DFT results

- monoclinic Tl3PmAc2S6 (space group C2/m, no. 12): r²SCAN+rVV10 shifted to the HSE06 gap refractive index at long wavelengths 2.51, electronic permittivity 6.30, refractive index at 589 nm 2.68, birefringence at long wavelengths 0.007, birefringence at 589 nm 0.013, Abbe number 11